Calculated properties

r2SCAN predicts that Zr₂Nb₂VN₅ (space group P3m1, No. 156) has a density ρ of 7.420 g/cm3, a mean distance to the closest neighbouring atom of 2.206 angstrom, a cell length a of 2.980 angstrom, a length of lattice vector c of 14.23 angstrom and a mean Zr-site bond distance (CN = 6) of 2.298 angstrom.

r2SCAN predicts that WMoPt2 (space group Pmmm) has a density ρ of 18.28 g/cm3, a mean distance to the closest neighbouring atom of 2.711 angstrom, a cell length a of 2.712 angstrom, a length of lattice vector b of 4.136 angstrom, a length of lattice vector c of 5.426 angstrom and a mean Pt-site bond distance (CN = 12) of 2.784 angstrom.

r2SCAN predicts that SrMg₂O₃ (space group Immm, No. 71) has a density ρ of 4.177 g/cm3, a mean distance to the closest neighbouring atom of 2.122 angstrom, a cell length a of 3.354 angstrom, a length of lattice vector b of 4.139 angstrom, a length of lattice vector c of 10.55 angstrom and a mean Mg-site bond distance (CN = 5) of 2.043 angstrom.

r2SCAN gives AuGeP (space group R3m) a density ρ of 8.978 g/cm3, a mean distance to the closest neighbouring atom of 2.550 angstrom, a cell length a of 3.568 angstrom, a length of lattice vector c of 15.12 angstrom and a mean Au-site bond distance (CN = 7) of 2.836 angstrom.

PBEsol gives Sn₄Ge (space group I4/m, No. 87) a density ρ of 7.440 g/cm3, a mean distance to the closest neighbouring atom of 3.026 angstrom and an avg. distance from Ge to its 12 NNs of 3.248 angstrom.

PBEsol predicts that BaGe₂Si₂ (space group P3̄m1, No. 164) has a density ρ of 4.767 g/cm3, a mean distance to the closest neighbouring atom of 2.611 angstrom, a cell length a of 4.398 angstrom, a length of lattice vector c of 7.044 angstrom and a mean Ge-site bond distance (CN = 4) of 2.533 angstrom.

r2SCAN gives Be₂CuInTe₄ (space group I4̄2m, No. 121) a density ρ of 5.562 g/cm3, a mean distance to the closest neighbouring atom of 2.539 angstrom, a cell length a of 5.927 angstrom, a length of lattice vector c of 12.01 angstrom and a mean In-site bond distance (CN = 4) of 2.782 angstrom.

r2SCAN gives Sr2TeS (space group P4/mmm) a density ρ of 4.212 g/cm3, a mean distance to the closest neighbouring atom of 3.207 angstrom, an avg. distance from S to its 6 NNs of 3.208 angstrom and an avg. distance from Te to its 6 NNs of 3.208 angstrom.

r2SCAN predicts that Sc4AuGa3 (space group P4/mmm) has a density ρ of 6.400 g/cm3, a mean distance to the closest neighbouring atom of 2.910 angstrom, a cell length a of 4.722 angstrom, a length of lattice vector c of 6.817 angstrom and a mean Ga-site bond distance (CN = 8) of 2.911 angstrom.

r2SCAN predicts that ScIn3Te6 (space group R3) has a density ρ of 5.938 g/cm3, a mean distance to the closest neighbouring atom of 2.916 angstrom, a cell length a of 7.458 angstrom, a length of lattice vector c of 20.11 angstrom and a mean Te-site bond distance (CN = 4) of 2.982 angstrom.

r2SCAN predicts that TiHfSb (space group I4/mmm, No. 139) has a density ρ of 9.299 g/cm3, a mean distance to the closest neighbouring atom of 2.809 angstrom, a cell length a of 4.086 angstrom, a length of lattice vector c of 14.90 angstrom and a mean Hf-site bond distance (CN = 12) of 3.035 angstrom.

HSE06 gives LiFeZrSnO6 (space group R3) (remark: not the ground state) a density ρ of 5.442 g/cm3, a mean distance to the closest neighbouring atom of 2.020 angstrom, a cell length a of 5.291 angstrom, a length of lattice vector c of 13.92 angstrom, an avg. distance from Sn to its 6 NNs of 2.073 angstrom and an avg. distance from Zr to its 6 NNs of 2.106 angstrom.